Computed values

r²SCAN predicts that monoclinic In4Ga2AsP5 (#8) has an average distance from P to its 4 nearest neighbors of 2.498 Å and an average distance from As to its 4 nearest neighbors of 2.553 Å.
LDA predicts that Cd3Ga2GeO8 (Cm) has an average electron effective mass of 0.19 m_e.
LDA gives trigonal HfZrTiN3 (#156) an E_form of -2.2 eV atom⁻¹.
r²SCAN gives tetragonal MnZnS2 (#123) an average volume per atom of 17 Å³ per atom.
GGA-PBE predicts that a neutral missing copper atom (v_{Cu}) in L12-ordered CuPt3 (32-atom cell) has an average displacement of first-nearest-neighbor atoms away from the defect site of -0.031 Å and a largest displacement magnitude among host-lattice atoms of 0.031 Å.
GGA-PBE predicts that monoclinic CoPdGeSi (#4) has a DOS within ~0.2 eV of EF of 0.496 states/eV per atom.
GGA-PBEsol gives a neutral missing oxygen atom (v_{O}) (next to 2 Zr) in tetragonal ordered Hf0.5Zr0.5O2 (#115) (24-atom cell) a largest displacement magnitude among host-lattice atoms of 0.082 Å.
GGA-PBEsol predicts that a (110)-oriented tetragonal Nb5CN4 surface (#87) (14.8 Å film) has a calculated E_gap of 0.0 eV.
LDA+U gives the (100) surface of chalcostibite CuSbS2 (Pnma) (12.0 Å film) (remark: doubtful: it includes the strain energy of another functional's geometry) a surface energy γ of 0.6 J m-2.
GGA-PBEsol gives tetragonal ordered Sn0.25Si0.25Ge0.5 (#115) a DOS within ~0.4 eV of EF of 0.059 states/eV per atom and a mixing energy relative to SiGe and SnGe in the F-43m structure of 43.02 meV/atom.
GGA-PBEsol predicts that chalcopyrite silver indium sulfide has a unit-cell edge length a of 5.801 Å, a lattice parameter c of 11.34 Å, a crystal density of 4.992 g/cc, an average distance from each atom to its closest neighbor of 2.486 Å and a separation of the closest pair of atoms of 2.478 Å. When AgInS2 (I-42d) is measured, a = 5.82, c = 11.17 Å (chalcopyrite, 298 K) and the density is 5 g/cm³ (chalcopyrite, low-temperature form).
LDA predicts that the (010) face of monoclinic Ge2Sb2Te5 (GST) (#8) (12.0 Å film) has an ionisation energy of 4.8 eV.